First-principles data

At the r2SCAN+rVV10 level, I3La3Ru (#11) shows a DOS at E_F of 0.15 per eV per atom. According to r2SCAN meta-GGA, NaSrFe4As4 (Cmmm) has a DOS at E_F of 0.45 per eV per atom. At the r2SCAN meta-GGA level, Ni5GeAs2 (Immm) shows a DOS at E_F of 0.63 per eV per atom. According to r2SCAN meta-GGA, Heusler Fe2GaV has a DOS at E_F of 0.35 per eV per atom. According to r2SCAN meta-GGA, In2IrZr (#63) has a DOS at E_F of 0.22 per eV per atom. At the r2SCAN+rVV10 level, BaMgSb2 (#129) shows a DOS at E_F of 0.13 per eV per atom. According to r2SCAN meta-GGA, Au2CuIn (#119) has a DOS at E_F of 0.28 per eV per atom. According to r2SCAN meta-GGA, NRhSr (#131) has a DOS at E_F of 0.36 per eV per atom.